Computed values

| Formula | Case | Functional | Remark | Result |
|---|---|---|---|---|
| gas-phase reaction HfBr4 + NH3 → HfBr3(NH2) + HBr | - | transition-state theory on PBE0-D3(BJ) | not checked against measurements; the saddle lies below the separated products; the barrier from the reactants' complex may be much higher | log10 of the reaction frequency per molecule (s⁻¹) in 100 Pa of co-reactant at 200 °C -4.1; log10 of the reaction frequency per molecule (s⁻¹) in 100 Pa of co-reactant at 300 °C -2.8; log10 of the reaction frequency per molecule (s⁻¹) in 100 Pa of co-reactant at 400 °C -1.9 |
| barium-doped tetragonal ZrO2 (space group P42/nmc) with Ba on 3.12% of its cation sites and compensating vacancies on 1.56% of its O sites | film constrained in plane to the (001) net of the polar phase, biaxially strained by 0%, own lowest-energy orientation, alloy modeled by one Zr31BaO63 SQS | r2SCAN+rVV10 | - | ECN of Ba 7.4; mean bond length around Ba 2.590 angstrom; ECN of Zr 6.3; mean bond length around Zr 2.141 angstrom; ECN of O 3.2; mean bond length around O 2.144 angstrom |
| 4H-silicon carbide | Fe in an interstitial position, M_tot = 2 μ_B at q = +2, M_tot = 3 μ_B at q = +1, metastable state at q = +2 | HISS | a lower electronic state was found; such values missed their lab check | Franck–Condon energy E_FC in final charge state +2, from the ground-state geometry of initial charge state +1 0.46 eV; HR factor, q = +2, starting at the q = +1 geometry 7.4; 1D effective phonon energy ħΩ, charge +2, +2/+1 CCD 57 meV; Franck–Condon energy E_FC in final charge state +1, from the ground-state geometry of initial charge state +2 0.46 eV; HR factor, q = +1, starting at the q = +2 geometry 7.5; 1D effective phonon energy ħΩ, charge +1, +2/+1 CCD 55 meV |
| gaseous Ti(C5Me5)(C3H3N2)Cl2 (C3H3N2 has SMILES c1cn[n-]c1) | from the crystal with space group P21/c, 4 formula units per primitive cell | rev-vdW-DF2 | - | dipole moment magnitude 5.43 D; mean Ti-Cl bond length 2.271 angstrom; mean Ti-N bond length 2.054 angstrom; mean Ti-C bond length 2.376 angstrom |
| α-cristobalite SiO2(101) surface with 4.9 single silanol groups per nm² | F atom (bonded to Ga) of intact adsorbed GaF3, adsorbate coverage of 0.61 per nm² | HSE06 ΔSCF on r2SCAN+rVV10 geometries | not checked against measurements | F 1s XPS chemical shift referenced to the F atom bonded to Ga in the free GaF3 molecule -1.89 eV |
| coherent epitaxial Pt film on Ta(110) | 2 ML | r2SCAN+rVV10 | - | work function Φ 5.83 eV; closest film–substrate contact to Ta, first film layer 2.64 angstrom; net atomic charge from Bader analysis, per first-layer atom -0.51 e; abs(μ_spin) per atom (Hirshfeld, top layer) 0.00 μB; ε_d − E_F (top layer) -1.85 eV |
| Ta(NH2)Cl5* + H* → Ta(NH2)Cl4* + HCl* on the N-terminated ε-TaN(10-11) surface | - | harmonic transition-state theory on rev-vdW-DF2 | this method missed its lab check on barriers; only an estimate, as no saddle converged; a reactant or product has no intact minimum | log10 of the forward reaction rate per site in s⁻¹ at unit coverages and 200 °C -23.8; log10 of the forward reaction rate per site in s⁻¹ at unit coverages and 300 °C -17.2; log10 of the forward reaction rate per site in s⁻¹ at unit coverages and 400 °C -12.6 |
| fcc Rh(111) / 4 atomic planes of CsCl-type NiAl(110) / fcc Rh(111) junction | listed from the bottom up, matched at 13:7:13 surface cells, strained by up to 1%, close-packed rows parallel, the two leads twinned | r2SCAN | an idealized interface | interplanar separation across the lower Rh/NiAl interface 2.13 angstrom; shortest Rh–Al interatomic distance at the lower Rh/NiAl interface 2.45 angstrom; shortest Rh–Ni interatomic distance at the lower Rh/NiAl interface 2.54 angstrom |
| Cu(111) + 1.5 I/nm² (adsorbed on the bare surface) | removal of one surface atom as Cu(g), simulation cell with a 0.66 nm² cross-section parallel to the surface | r2SCAN+rVV10 | not checked against measurements; an upper bound | E_rem, lowest value among the sites found, any ligands sourced from the surface 4.74 eV |
| gas-phase dissociation AlH2(nBu) → AlH2 + nBu | - | CCSD(T)//ωB97X-D3(BJ) | not checked against measurements | bond dissociation energy at 0 K 3.33 eV |
| clean CoSi2(111) surface with Si–Co–Si trilayer termination | Cl atom (bonded to Ta; Cl-Ta 2.28 Å; one of 2 alike) of intact adsorbed TaCl5, adsorbate coverage of 0.91 per nm² | r2SCAN+rVV10 | at best metastable, as a reacted form is lower | vertical position with respect to the top non-H surface atom prior to adsorption 2.7 angstrom |
| W solute at the fcc Rh Σ5 (001) twist grain boundary | area per solute atom of 0.72 nm² | r2SCAN | only its sign was checked against measurements | solute-induced change in the work of separation per solute atom in the Rice-Wang model, lowest-energy site on either fracture surface (negative = embrittling) -0.24 eV; work of separation with solute minus that without, per area (solute at the most stable site of either fracture surface) -0.05 J m⁻² |